First-principles data

CuBaPS$_4$ [I$\bar{4}$] by GGA-PBEsol -> lowest ω$_{opt}$(Γ) (< 0 if imaginary) 42.45 cm⁻¹